the reaction AlHI2* → AlI2* + H* on Al-terminated NiAl(100) by optB88-vdW//rev-vdW-DF2 (remark: the same calculation in rev-vdW-DF2 missed its lab check) -> E_TS − E_IS, with the adsorbed reactant as initial state 0.35 eV, E_a,app (from the gas-phase reactant) -2.62 eV
reaction SiH2I2* → SiHI2* + H* on Si-terminated CoSi2(111) precovered with 2.7 Me-amd per nm², 1.49 nm² cell, Me-amd: N,N'-dimethylacetamidinate by rev-vdW-DF2 (remark: this method missed its lab check on clean surfaces' barriers; the layer has a lower arrangement that the search missed; the barrier may be too low, as DFT didn't follow the whole path) -> E_TS − E_IS, with the adsorbed reactant as initial state 0.47 eV, E_a,app (from the gas-phase reactant) -0.25 eV
the reaction Mo((CH3)3CN)2(N(CH3)2)2* → Mo((CH3)3CN)(N(CH3)2)2* + (CH3)3CN* on Si-terminated tetragonal MoSi2(112) precovered with 4.8 Cl per nm², 1.65 nm² cell by r²SCAN+rVV10//rev-vdW-DF2 (remark: the same calculation in rev-vdW-DF2 missed its lab check on clean surfaces' barriers; the surface itself rearranges; the layer rearranges into a higher form than its reference, and a lower one may exist; only an estimate, as no saddle converged) -> E_TS − E_IS, with the adsorbed reactant as initial state 2.62 eV, E_a,app (from the gas-phase reactant) 0.34 eV
surface step BH2OC(CH3)(CHC(CH3)(O))* → BHOC(CH3)(CHC(CH3)(O))* + H* on the Ru(0001) surface by r²SCAN+rVV10//rev-vdW-DF2 (remark: the same calculation in rev-vdW-DF2 missed its lab check; a lower, chelated state may have been missed) -> E_TS − E_IS, with the adsorbed reactant as initial state 0.03 eV
Al(N(CH3)2)F* → AlF* + N(CH3)2* on the Al/Ru-terminated RuAl(110) surface by RPBE//rev-vdW-DF2 -> E_TS − E_IS, with the adsorbed reactant as initial state 0.64 eV
reaction Hf(CH3O)(MeCp)(CH3)* → Hf(CH3O)(CH3)* + (MeCp)* on Hf/N-terminated HfN(100) by r²SCAN+rVV10//rev-vdW-DF2 (remark: the same calculation in rev-vdW-DF2 missed its lab check) -> E_TS − E_IS, with the adsorbed reactant as initial state 1.46 eV
Mo(CO)3* → Mo(CO)2* + CO* on Si-terminated Mo5Si3(110) by RPBE//rev-vdW-DF2 (remark: the saddle has no imaginary mode on a rigid slab; the barrier may be too low, as DFT didn't follow the whole path) -> E_TS − E_IS, with the adsorbed reactant as initial state 1.43 eV
surface reaction SiCl3N(CH3)2(a) → N(CH3)2(a) + SiCl3(a) on ZrSi2(021) terminated by Si (cell with c < a < b) by optB88-vdW//rev-vdW-DF2 (remark: the same calculation in rev-vdW-DF2 missed its lab check; a lower path, on which other bonds change too, may exist; only an estimate, as no saddle converged) -> E_TS − E_IS, with the adsorbed reactant as initial state 1.42 eV, E_a,app (from the gas-phase reactant) 0.61 eV
reaction Ir(C2H4)2(acac)* → Ir(CH3C(O)CC(CH3)O)(C2H4)2* + H* on Ir(111) precovered with 5.6 CO per nm², 1.61 nm² cell, acac: acetylacetonate by RPBE//rev-vdW-DF2 (remark: the barrier may be too high, as the path starts above the reactants' lowest state; the reactant is unbound in this method, so this means little) -> E_TS − E_IS, with the adsorbed reactant as initial state 1.21 eV
elementary step SiHI2* → SiI2* + H* on the Si-terminated (110) surface of Mo3Si at a preadsorbed Si coverage of 11.8 nm⁻², 1.35 nm² cell by rev-vdW-DF2 (remark: this method missed its lab check on clean surfaces' barriers) -> E_TS − E_IS, with the adsorbed reactant as initial state 0.71 eV, change in apparent activation energy relative to the clean surface, both measured from the gas phase 0.95 eV
reaction Pt(CH3)2(CO)2* → Pt(CH3)2(CO)* + CO* on Si-terminated PtSi(011) (axes b < a < c) precovered with 17.7 Pt per nm², 1.58 nm² cell by optB88-vdW//rev-vdW-DF2 (remark: the same calculation in rev-vdW-DF2 missed its lab check on clean surfaces' barriers; an adsorbed state may be short-lived; it may split as it lands) -> E_TS − E_IS, with the adsorbed reactant as initial state 0.11 eV
reaction (Cp)* → cyclo[CCHCHCHCH]* + H* on Al/Cu-terminated η2-CuAl(001) (axes b < c < a) by rev-vdW-DF2 (remark: this method missed its lab check) -> E_TS − E_IS, with the adsorbed reactant as initial state 1.41 eV
reaction Ni(Me-amd)* → Ni* + Me-amd* on Ni/Si-terminated NiSi(010) (axes b < a < c), Me-amd: N,N'-dimethylacetamidinate by rev-vdW-DF2 (remark: this method missed its lab check; the barrier may be too low, as DFT didn't follow the whole path) -> E_TS − E_IS, with the adsorbed reactant as initial state 0.50 eV
the reaction AlH3(N(CH3)3)* → AlH2(N(CH3)3)* + H* on Al/Ir-terminated IrAl(110) precovered with 9.8 F per nm², 1.02 nm² cell by optB88-vdW//rev-vdW-DF2 (remark: the same calculation in rev-vdW-DF2 missed its lab check on clean surfaces' barriers; the surface itself rearranges; a bond is so stretched that an adsorbate may be little more than its pieces; the layer rearranges into a lower form than its reference; it may split as it lands; the layer has a lower arrangement that the search missed; counts from the reactant's rearranged layer; the top may be too high, as its layer is in a higher form than the reactant's; the search may have missed a lower arrangement of the layer; may include a further rebuilding of the surface) -> E_TS − E_IS, with the adsorbed reactant as initial state 0.44 eV
the reaction MoO2(acac)2* → MoO(acac)2* + O* on Mo(321) precovered with 1.2 acac per nm², 1.67 nm² cell, acac: acetylacetonate by RPBE//rev-vdW-DF2 (remark: the saddle has no imaginary mode on a rigid slab; the top lies below the separated reactants or products) -> E_TS − E_IS, with the adsorbed reactant as initial state -0.35 eV, E_a,app (from the gas-phase reactant) -2.58 eV
reaction Al(CH3)Cl* → AlCl* + CH3* on Al-terminated D0₂₃-ZrAl3(110) by optB88-vdW//rev-vdW-DF2 (remark: the same calculation in rev-vdW-DF2 missed its lab check; the top lies below the separated reactants or products) -> E_TS − E_IS, with the adsorbed reactant as initial state 0.42 eV
SiH4(ads) → SiH3(ads) + H(ads) on Si-terminated TaSi2(10-12), CH3O-precovered at 7.9 nm⁻², 1.53 nm² cell by r²SCAN+rVV10//rev-vdW-DF2 (remark: the same calculation in rev-vdW-DF2 missed its lab check on clean surfaces' barriers; the surface itself rearranges; the layer rearranges into a lower form than its reference; an adsorbed state may be short-lived; it may split as it lands; the layer has a lower arrangement that the search missed; counts from the reactant's rearranged layer; the top may be too high, as its layer is in a higher form than the reactant's; the search may have missed a lower arrangement of the layer; may include a further rebuilding of the surface) -> E_TS − E_IS, with the adsorbed reactant as initial state 0.11 eV
the reaction Cu(cyclo[CH2CH2CHCHCH2CHCHCH])* → Cu* + cyclo[CH2CH2CHCHCH2CHCHCH]* on Al/Cu-terminated θ-CuAl2(101) by optB88-vdW//rev-vdW-DF2 (remark: the same calculation in rev-vdW-DF2 missed its lab check; the saddle has no imaginary mode on a rigid slab; the surface itself rearranges) -> E_TS − E_IS, with the adsorbed reactant as initial state 0.45 eV
the reaction chd* → cyclo[CH2CHCHCHCHCH]* + H* on Rh(111) precovered with 7.9 CO per nm², 1.01 nm² cell, chd: 1,3-cyclohexadiene by rev-vdW-DF2 (remark: this method missed its lab check on clean surfaces' barriers) -> E_TS − E_IS, with the adsorbed reactant as initial state 0.25 eV, E_a,rev (from separately adsorbed products) 0.52 eV
reaction CO* → C* + O* on Si-terminated tetragonal WSi2(112) precovered with 14.5 Si per nm², 1.24 nm² cell by RPBE//rev-vdW-DF2 (remark: the surface itself rearranges; the search may have missed a lower arrangement of the layer) -> E_TS − E_IS, with the adsorbed reactant as initial state 0.38 eV, E_a,app (from the gas-phase reactant) -0.15 eV, change in apparent activation energy relative to the clean surface, both measured from the gas phase -0.89 eV
elementary step RhCl(CO)2* → RhCl(CO)* + CO* on RhAl(110) (Al/Rh termination) precovered with 5.9 Cl per nm², 1.01 nm² cell by optB88-vdW//rev-vdW-DF2 (remark: the same calculation in rev-vdW-DF2 missed its lab check on clean surfaces' barriers; an adsorbed state may be short-lived) -> E_TS − E_IS, with the adsorbed reactant as initial state 0.70 eV
reaction AlH(Cp)* → Al(Cp)* + H* on Al-terminated Ni2Al3(10-11) by r²SCAN+rVV10//rev-vdW-DF2 (remark: the same calculation in rev-vdW-DF2 missed its lab check) -> E_TS − E_IS, with the adsorbed reactant as initial state 0.35 eV
splitting of CHCHCH* into co-products C2H2* and CH* on the (0001) face of cobalt by rev-vdW-DF2 (remark: this method missed its lab check; the saddle has no imaginary mode on a rigid slab; DFT didn't follow the whole path) -> E_TS − E_IS, with the adsorbed reactant as initial state 0.64 eV
H loss from cyclo[CH2CH2CH2CH2CH2CH]* to the surface, giving cyclo[CH2CH2CH2CH2CHCH]* + H*, on Si/Ti-terminated Ti5Si3(0001) by rev-vdW-DF2 (remark: this method missed its lab check; the program warned about an electronic state) -> E_TS − E_IS, with the adsorbed reactant as initial state 0.96 eV